Within hybrid DFT (HSE06), the nickel interstitial adjacent to a substitutional nitrogen impurity in diamond cubic Si (in its lowest form at each charge) is found to have a charge-state +1 relaxation volume, Fermi level pinned to the valence band edge of -12.1 Å³, a V$_{rel}$ (q = +1, E$_F$ = CBM) of -15.0 Å³, a biaxial strain coefficient of the defect formation energy ((001) plane, tensile positive), lowest value over all orientations, charge state +1, Fermi energy at the valence-band edge of 79 meV/%, a largest (most positive) strain derivative of the formation energy among defect orientations, (001) biaxial tension, charge state +1, Fermi level at the valence band maximum of 118 meV/%, a rate of change of the formation energy with uniaxial-stress tensile strain along [110], q = +1, Fermi energy at the valence band edge, lowest value over orientations of -18 meV/% and a max ∂E$_{form}$/∂ε for [110] uniaxial stress, tension positive, maximum taken over orientations, charge state q = +1, ε$_F$ = VBM of 95 meV/%.
the step in which surface-bound Al(N(CH$_3$)$_2$)3 and RhCl(CO)$_2$ react to leave Al(N(CH$_3$)$_2$)3Cl and Rh(CO)$_2$ bound to the (110) face of RhAl terminated by aluminum and rhodium was studied in RPBE//rev-vdW-DF2, where its transition-state energy relative to the separately adsorbed reactants equals 1.14 eV.
CF$_3$COOH at the OH-terminated 4H-SiC(0001) surface, one OH per topmost Si (coverage 1.02 per nm², intact) was studied in RPBE-D3//r²SCAN+rVV10 (remark: not checked against measurements; an idealized termination), where its adsorption energy (negative if bound) equals -0.54 eV.
Within HSE06-D3(BJ)//r²SCAN+rVV10, the reaction Ge-H* + BuSH → Ge-SBu* + H2 (BuSH = butanethiol) on Si0.5Ge0.5(100), with OH on each dimer's Si and H on its Ge, on alternate sides of the row (1.22 nm² cell) (remark: r2SCAN+rVV10 missed its lab check on barriers; one random arrangement of the alloy) is found to have an activation barrier from the adsorbed state of 1.69 eV and a transition-state energy relative to the separated reactants of 0.95 eV.
Within r²SCAN on r²SCAN+rVV10 geometries, a C atom (in CH3O3S; bonded to 3 H and S) of reacted MeSO3H (split into CH3O3S (on Mo) and H (on O)) on Mo(110), with half a layer of O in threefold hollows (2×1) (coverage 0.89 per nm²) (remark: other products may be lower; the hole is probably overscreened in this small cell) is found to have a C Bader charge (core-hole state, incl. hole charge) of -1.18 e and a Bader electrons gained by the adsorbate upon core-hole creation (overestimates the charge transfer) of 0.34.
The etch reaction ZnO(s) + 2 Hdmae(g) → Zn(dmae)2(g) + H2O(g) (dmae = 2-dimethylaminoethoxide) of bulk ZnO (P63mc) was studied in RPBE//r²SCAN+rVV10 (remark: only r2SCAN+rVV10 has a lab check's verdict), where its overall reaction energy, normalized per atom removed equals 0.70 eV.
Within DFT (r2SCAN), a copper atom occupying a silicon lattice site in α-quartz O$_2$Si (net spin 2 μB at charge -1 and 1 μB at charge -2) (remark: such values missed their lab check) is found to have a reorganization energy in charge state -1, from the optimized geometry of charge state -2 of 0.95 eV, a dimensionless Huang–Rhys coupling constant S for the defect relaxing in charge state -1 from its charge -2 geometry of 23, an effective phonon energy ħΩ in charge state -1, along the -1/-2 configuration coordinate of 30 meV, a reorganization energy in charge state -2, from the optimized geometry of charge state -1 of 0.97 eV, a dimensionless Huang–Rhys coupling constant S for the defect relaxing in charge state -2 from its charge -1 geometry of 24 and an effective phonon energy ħΩ in charge state -2, along the -1/-2 configuration coordinate of 30 meV.
Within ωB97M-V/C-PCM//B3LYP-D4, the breaking of the Mo-O bond in a cluster model of MoO$_3$, MoO$_2$(OH)-OMoO$_2$OH, on reaction with HF$_2$⁻ in the aqueous phase (3 further explicit waters, etchant at 1 mol/L, a path on which the metal first binds the new group) (remark: this method missed its lab check; the change with temperature is unreliable; rough, as its top isn't a saddle; the metal has fewer neighbors than in many solids, so may react far more easily than its film; the metal may hold too few waters; ωB97M-V's barriers on metals are below measured ones; forms with a further bridge, which can be much lower, were left out) is found to have a log10 of the per-bond transition state theory rate in s⁻¹ at 80 °C in 1 M etchant of 4.3.
Within r²SCAN-D4//ωB97X-D3(BJ), the gas-phase DEA reaction RuH$_2$F + e⁻ → RuH$_2$ + F⁻ (remark: not checked against measurements; a species has a lower, rearranged form) is found to have a thermodynamic threshold (T = 0 K) of 1.07 eV.
Within r²SCAN+rVV10, a short-circuited Mo(110)/Hf$_{0.5}$Zr$_{0.5}$O$_2$(001)/Mo(110) capacitor with a polar Pca2_1 film (8 cation planes thick, ordered alloy, bcc Mo strained to fit the film, abrupt single-domain model, polarization counted from cubic fluorite, with 1/2 F added for each outermost cation at its top interface, polarized toward the top interface, at the interface that the polarization points toward) (remark: not checked against measurements) is found to have a number of contacts per unit area between film O and electrode Mo atoms of 13.9 per nm², a shortest O(film)–Mo(electrode) distance of 2.10 angstrom, an avg. contact length, film O to electrode Mo of 2.20 angstrom, a number of contacts per unit area between film Zr and electrode Mo atoms of 15.1 per nm², a shortest Zr(film)–Mo(electrode) distance of 2.89 angstrom and an avg. contact length, film Zr to electrode Mo of 3.39 angstrom.
Within HSE06 on r²SCAN geometries, an O atom (neighbours Ga at 1.89 Å (which has 4 O), Zn at 2.07 Å (5 O), In at 2.21 Å (6 O), In at 2.34 Å (4 O); 3.55 Å from the defect) at an O vacancy holding one H (charge 0; as H on metal; the missing O was bonded to 1 In and 3 Zn; nearest metals Zn at 1.7 Å, In at 1.9 Å, Zn at 2.1 Å, Zn at 2.6 Å and Zn at 3.5 Å) in amorphous In-Ga-Zn oxide (In:Ga:Zn = 1:1:2) (remark: a learned potential made the glass; it may ionize in a larger cell; this form is never the stable one in HSE06) is found to have a local s spin magnetization inside the PAW sphere of 0.010 electrons and a p-projected spin density integrated over the atomic PAW sphere of 0.054 electrons.
the (-1 1 -5)/(2 -1 4) asymmetric boundary (θ = 31°) in the C54 phase of TiSi$_2$ (with a the shortest axis and c the longest) was studied in r²SCAN + Landauer transport (remark: this method missed its lab check on pure metals' clean boundaries), where its specific resistance (resistance × area) equals 2.08 fΩ m², its mean reflection coefficient for electrons arriving from the (-1 1 -5) grain equals 53.6 %, its mean reflection coefficient for electrons arriving from the (2 -1 4) grain equals 56.4 % and its Landauer G/A equals 0.2646 ×10¹⁵ S/m².